Simulation summary

GaSb-I (under biaxial strain of -1% in the (001) plane) was studied in PBE, where its lowest zone-center optical phonon frequency (negative if imaginary) equals 215.6 cm^-1.